Calculated properties

According to r2SCAN meta-GGA, the Al–Na complex (AlZn–NaZn) in wurtzite zinc(II) oxide (No. 186) (net charge 0 e) (remark: such values missed their lab check) has an initial-state O 1s core-level binding energy shift relative to the pristine crystal for an atom 3.6 Å from the defect center (higher value of 2 inequivalent site types at that distance) of 0.03 eV. According to r2SCAN meta-GGA, a C atom occupying an O lattice site (CO) in alpha-quartz silicon dioxide (net charge +2 e) (remark: such values missed their lab check) has an initial-state shift in O 1s core-electron binding energy (ΔCEBE) from its perfect-crystal value, for a single atom 3.5 Å from the defect center of 2.01 eV and a ΔE_B(O 1s) relative to the perfect crystal (initial state, mean of 2 atoms 3.8 Å from the defect centre) of 1.75 eV. At the r2SCAN meta-GGA level, the C–Mg complex (CO–MgHf) in HfZrO4 (HZO) (No. 7) (+2 charge state, polar o-phase, Hf and Zr ordered on alternate (001) planes, O site with O–Hf = 2.04–2.13 Å (×2) and O–Zr = 2.17 Å (×1)) (remark: such values missed their lab check) shows an initial-state shift in O 1s core-electron binding energy (ΔCEBE) from its perfect-crystal value, for a single atom 1.4 Å from the defect center of 2.52 eV, an initial-state shift in O 1s core-electron binding energy (ΔCEBE) from its perfect-crystal value, for a single atom 1.6 Å from the defect center of 2.26 eV, an initial-state shift in O 1s core-electron binding energy (ΔCEBE) from its perfect-crystal value, for a single atom 2.3 Å from the defect center of 0.08 eV, an initial-state shift in O 1s core-electron binding energy (ΔCEBE) from its perfect-crystal value, for a single atom 2.6 Å from the defect center of 0.04 eV, an initial-state shift in O 1s core-electron binding energy (ΔCEBE) from its perfect-crystal value, for a single atom 3.1 Å from the defect center of 0.29 eV and an initial-state O 1s core-level shift (ΔBE) from the pristine host for one atom in the shell 3.2 Å from the defect center, 4th of the shell's 4 site classes in descending order of value of -0.17 eV. According to r2SCAN meta-GGA, the Ti–O complex (Ti_Hf–O_i) in monoclinic hafnia (No. 14) (0 charge state, on the oxygen site with 3 hafnium neighbors between 2.04 and 2.14 Å) (remark: such values missed their lab check) has an initial-state shift in O 1s core-electron binding energy (ΔCEBE) from its perfect-crystal value, for a single atom 3.0 Å from the defect center of -0.13 eV, an initial-state shift in O 1s core-electron binding energy (ΔCEBE) from its perfect-crystal value, for a single atom 3.2 Å from the defect center of 0.12 eV, an initial-state shift in O 1s core-electron binding energy (ΔCEBE) from its perfect-crystal value, for a single atom 3.3 Å from the defect center of 0.12 eV, an initial-state shift in O 1s core-electron binding energy (ΔCEBE) from its perfect-crystal value, for a single atom 3.4 Å from the defect center of -0.05 eV, an initial-state shift in O 1s core-electron binding energy (ΔCEBE) from its perfect-crystal value, for a single atom 3.5 Å from the defect center of -0.04 eV and an initial-state shift in O 1s core-electron binding energy (ΔCEBE) from its perfect-crystal value, for a single atom 3.8 Å from the defect center of -0.15 eV. According to r2SCAN meta-GGA, interstitial C (C_i) in monoclinic zirconium dioxide (No. 14) (net charge +2 e) (remark: such values missed their lab check) has an initial-state shift in O 1s core-electron binding energy (ΔCEBE) from its perfect-crystal value, for a single atom 4.4 Å from the defect center of 0.63 eV. According to r2SCAN meta-GGA, Sn on Al's site in α-Al2O3 (R-3c) (charge +1) (remark: such values missed their lab check) has a ΔE_B(O 1s) relative to the perfect crystal (initial state, mean of 3 atoms 2.0 Å from the defect centre) of 1.14 eV, a ΔE_B(O 1s) relative to the perfect crystal (initial state, mean of 3 atoms 2.1 Å from the defect centre) of 0.91 eV and a ΔE_B(O 1s) relative to the perfect crystal (initial state, mean of 3 atoms 3.2 Å from the defect centre) of 0.45 eV. At the r2SCAN meta-GGA level, the Hf–vacancy complex (HfIn–VZn) in InGaZnO4 (IGZO) (No. 10) (Ga/Zn row ordering, q = -1, In site with 6 In–O bonds of 2.17–2.23 Å) (remark: such values missed their lab check) shows an initial-state O 1s ΔBE referenced to the defect-free host (1 atom, distance to defect center 3.1 Å, algebraic maximum over 3 nonequivalent sites at that distance) of -0.48 eV, an initial-state shift in O 1s core-electron binding energy (ΔCEBE) from its perfect-crystal value, for a single atom 3.2 Å from the defect center of -0.50 eV, an initial-state shift in O 1s core-electron binding energy (ΔCEBE) from its perfect-crystal value, for a single atom 3.7 Å from the defect center of -0.67 eV, an initial-state shift in O 1s core-electron binding energy (ΔCEBE) from its perfect-crystal value, for a single atom 3.8 Å from the defect center of -0.33 eV and an initial-state shift in O 1s core-electron binding energy (ΔCEBE) from its perfect-crystal value, for a single atom 4.9 Å from the defect center of -0.57 eV.